Q: What does PBEsol on HSE06 geometries give for Mn incorporated on the B sublattice (Mn_B) in BN (boron nitride) in F-43m (charge -1, spin 5/2, about Td symmetry, nucleus: B with 4 N at 1.56 to 1.57 Å, 3.61 Å from the atom with the most spin, mean of 6 alike)?
A: The isotropic ¹¹B hyperfine coupling a is -0.04 MHz, the axial ¹¹B hyperfine coupling b (A∥ = a + 2b) is 0.51 MHz, the quadrupole coupling eQVzz/h of ¹¹B is -0.17 MHz and the net spin on the atom (in its Voronoi cell) is 0.001 electrons.